WZr3C4 [No. 38]
functional: r²SCAN
formation energy: -0.26 eV per atom

Ba2Mg2As2O [No. 194], same cell size and shape as Ba2Mg2Sb2O
functional: r²SCAN
mean NN distance: 2.585 Å
⟨d_NN⟩ (As site, 3-fold coordination): 2.872 Å

YSc2In2N5 [No. 44]
functional: PBEsol
remark: doubtful
static dielectric constant: 52.0

Zr2InMg [P4/mmm]
functional: PBEsol
orientation-averaged ρλ product: 12.22 10⁻¹⁶ Ω m²
in-plane ρλ product: 9.650 10⁻¹⁶ Ω m²
bulk resistivity × MFP, c direction: 26.09 10⁻¹⁶ Ω m²
Poisson's ratio from the Hill-averaged bulk and shear moduli: 0.326

LaSc3S4 [No. 221], -1.5% biaxial strain parallel to (001)
functional: PBEsol
remark: without LO-TO splitting
maximum zone-center phonon frequency (no LO-TO splitting): 413 cm⁻¹

zinc silicate (Zn2SiO4) [No. 121]
functional: r²SCAN
formation energy: -2.26 eV per atom
measured: Zn2SiO4 (R-3): formation enthalpy -1636.7 kJ/mol (298 K)

ordered KSrAs0.5P0.5 [No. 115]
functional: r²SCAN
lowest Γ-point phonon frequency excluding acoustic modes (imaginary reported as negative): 72.28 cm⁻¹
average high-frequency dielectric constant: 5.143
n_∞ (orientational average): 2.268

SrRuNiO6 [P312]
functional: r²SCAN
ρ: 4.905 g/cm3
mean NN distance: 1.932 Å
lattice constant a: 4.997 Å
c: 5.375 Å
⟨d_NN⟩ (Sr site, 6-fold coordination): 2.514 Å